Calculated properties

* AlCl3 adsorbed on a free monolayer of WS2, coverage 0.72 per nm², intact: r2SCAN+rVV10 shortest Al-S bond length between adsorbate and surface 2.58 angstrom, largest Al-Cl bond length change, adsorbed minus free molecule 0.028 angstrom